First-principles data

Compound & Space group & System & Functional & Remark & Result \\
\hline
reaction MoO(acac)2(OH)* → MoO2(acac)2* + H* on Mo(111) & - & acac: acetylacetonate & harmonic transition-state theory on r²SCAN+rVV10//rev-vdW-DF2 & the same calculation in rev-vdW-DF2 missed its lab check on barriers; close to its periodic image, so may depend on the cell's size; the barrier may be far too high, as the path may not begin at the reactant's lowest pose & log10 of the forward rate constant in s⁻¹ (200 °C) -6.4; log10 of the forward rate constant in s⁻¹ (300 °C) -3.0; log10 of the forward rate constant in s⁻¹ (400 °C) -0.5 \\
ZnTe (zinc telluride) & - & chlorine incorporated on the tellurium sublattice (Cl(Te)), total spin moment of 1 μB in the 0 charge state and 0 μB in the -1 charge state & HISS + one-dimensional multiphonon theory with HSE06 coupling & one charge is never the lowest (negative U); one vibration describes it poorly; such values missed their lab check badly, and real capture can be far faster & direct multiphonon capture cross-section at 300 K (electron capture at charge 0) 7.6e-17 cm² \\
Cl diffusion in bulk fcc Cu & - & - & PBEsol & the same calculation in r2SCAN missed its lab check & activation energy including any defect formation 1.60 eV \\
gas-phase dissociative ionization e⁻ + Ni(CO)2(CNMe) → Ni(CO)2 + CNMe⁺ + 2 e⁻ & - & CNMe: methyl isocyanide & CCSD(T)//ωB97X-D3(BJ) & not checked against measurements; some of this molecule's thresholds have a large triples correction & thermochemical threshold energy at 0 K 12.93 eV \\
Ta(110) with 0.8 Cl per nm² on its terrace & - & etch step *TaOCl + *Cl → TaOCl2(g) (the Ta is an adatom, and takes Cl from the terrace), 1.23 nm² cell & r²SCAN+rVV10 & not checked against measurements; the open-shell product is less sure & reaction energy (to the separated products) 5.90 eV; desorption energy of the gaseous product 5.29 eV; desorption energy of the gaseous product (from its lowest adsorbed form found) 5.47 eV \\
amorphous InGaO_x (In/Ga = 1/2) & - & O atom (neighbours Ga at 1.85 Å (which has 4 O), Ga at 1.87 Å (4 O), Ga at 2.01 Å (5 O); 1.96 Å from the defect) at an O vacancy with one H 3.4 Å away (charge +1; as H on metal; the missing O was bonded to 1 In and 3 Ga; the metals nearest to the vacant site are Ga at 1.8 Å, Ga at 2.0 Å, Ga at 2.2 Å, In at 2.7 Å and Ga at 3.3 Å) & LAK ΔSCF on r²SCAN geometries & not checked against measurements; a learned potential made the glass; without the cell's charged background, about 0.2 eV higher per unit of positive charge & core-level O 1s binding-energy shift (relative to its element's mean in the defect-free film) 0.72 eV \\
amorphous InGaZnO_x (In/Ga/Zn molar ratio 2/1/3) & - & Zn atom (bonded to 4 O at 1.94 to 2.17 Å), defect-free, melt-quenched sample 7 & HSE06 on r²SCAN geometries & such values missed their lab check; a learned potential made the glass & quadrupole coupling C_Q of ⁶⁷Zn 31.2 MHz \\
shorted metal-ferroelectric-metal structure of Pca2_1 HfO2(001) with Mo(110) as top and bottom electrodes & - & 8 cation planes thick, bcc Mo strained to fit the film, abrupt single-domain model, polarization counted from cubic fluorite, with 1/2 O added for each outermost cation at its top interface, polarized away from the top interface & RPBE on r²SCAN+rVV10 geometries & the same calculation in HSE06 missed its lab check & electron barrier (interface that the polarization points away from) 1.63 eV; electron barrier (interface that the polarization points toward) 2.22 eV; hole barrier (interface that the polarization points away from) 2.96 eV; hole barrier (interface that the polarization points toward) 2.37 eV \\
β-Ga2O3 & C2/m & Tc on Ga's site, charge +1, spin 3/2, on the Ga site with 6 O at a mean 2.00 Å, about Cs symmetry, nucleus: Tc with 6 O at 1.97 to 2.05 Å, part of the defect and with the most spin & HSE06 & not checked against measurements & quadrupole coupling eQVzz/h of ⁹⁹Tc -13.1 MHz; field-gradient asymmetry η 0.23 \\
near-interface Si dangling bond (back bonds: 2 Si, 1 O) in HfSiO4 on Si(001) & - & 0.7 Å into the Si from interface 1, the upper (001) face of Si against HfSiO4, total charge 0, reaction: Si-H + HCl → Si-Cl + H2 & r²SCAN + transition-state theory with a kT/h prefactor & one path at one site in one model; not checked against measurements & log10 of the zero-point-corrected forward rate per second (at 125 °C) 4.6; log10 of the zero-point-corrected forward rate per second (at 400 °C) 8.2 \\
MgCl2(10-14) & - & reaction Mg(acnac)2* → Mg vacancy + Mg(acnac)2(g) (acnac = 4-iminopent-2-en-2-olate) at a top Mg atom (originally bonded to 5 Cl), 1.56 nm^2 surface supercell & r²SCAN+rVV10 & not checked against measurements & desorption energy of the etch product 2.57 eV \\
boron-doped diamond (Fd-3m, 3.12% of C sites substituted, 5.5×10²¹ cm⁻³) & - & periodically repeated neutral dopants, lattice constants fixed at the undoped r2SCAN values & r²SCAN & the same calculation in HSE06 missed its lab check & change from spin-orbit coupling in the optical effective mass (undoped host with as many holes in rigid bands) 0.0 % \\
Si3Ge:Tl (P-4m2, [Tl] = 3.8×10²⁰ cm⁻³, 1.04% of Si sites) & - & ordered alloy, periodic neutral dopants, site beside 2 Si and 2 Ge, undoped r2SCAN lattice, site symmetry mm2 & r²SCAN & not checked against measurements; another form is close in energy, and other methods may prefer it & lattice strain along c if the cell were freed 0.197 %; lattice strain perpendicular to c if the cell were freed 0.149 %; linear lattice strain per dopant density 4.38 Å³; calculated change in the band gap from the dopants' lattice strain alone 0.009 eV \\
gas-phase reaction between W(CH3)6 and atomic H yielding W(CH2)(CH3)5 and H2 by abstraction & - & - & ωB97X-D3(BJ) & - & activation entropy at 298 K and 1 bar (from separated reactants, doublet path) -90.1 J/(mol K); zero-point contribution to the activation enthalpy (from separated reactants, doublet path) -5.9 kJ/mol \\
diffusion of the pair of substitutional S and a vacancy on Si sites along the (114)[1-10] symmetric tilt grain boundary in C11b MoSi2 & - & - & RPBE & not checked against measurements & segregation energy from the same defect in bulk MoSi2 (negative if bound) -2.48 eV \\
pristine (10-10)-oriented slab of wurtzite-phase ZnO & - & surface Zn atom (bonded to 2 O, and to 2 F of the adsorbate; 0.1 Å below the adsorbate-free surface's top heavy atom) beside reacted MoF6 (split into F5MoO (with O from the slab, on Zn) and F (on Zn)), adsorbate coverage of 0.75 per nm² & PBEsol ΔSCF on r²SCAN+rVV10 geometries & its lab check passed, but had no case like this; its calibration, in a metal, may not carry over; other products may be lower & core-level Zn 2p3/2 binding energy (from the vacuum level of the adsorbate-free surface, calibrated to one measured line) 1026.90 eV \\